Computed values

| compound | case | method | remark | result |
|---|---|---|---|---|
| gaseous MoMeF4 | name: tetrafluoro(methyl)molybdenum | G0W0@ωB97X-D3(BJ)//ωB97X-D3(BJ) | not checked against measurements | binding energy of the occupied level numbered 19 from the HOMO, degenerate sets counted once 36.2 eV; binding energy of the occupied level numbered 20 from the HOMO, degenerate sets counted once 37.3 eV |
| gaseous Rh(hfac)(cod) | name: (1,5-cyclooctadiene)(hexafluoroacetylacetonato)rhodium | G0W0@ωB97X-D3(BJ)//ωB97X-D3(BJ) | not checked against measurements | binding energy of the occupied level numbered 19 from the HOMO, degenerate sets counted once 14.9 eV; binding energy of the occupied level numbered 20 from the HOMO, degenerate sets counted once 15.1 eV; binding energy of the occupied level numbered 21 from the HOMO, degenerate sets counted once 15.3 eV; binding energy of the occupied level numbered 22 from the HOMO, degenerate sets counted once 15.7 eV; binding energy of the occupied level numbered 23 from the HOMO, degenerate sets counted once 15.7 eV; binding energy of the occupied level numbered 24 from the HOMO, degenerate sets counted once 15.8 eV |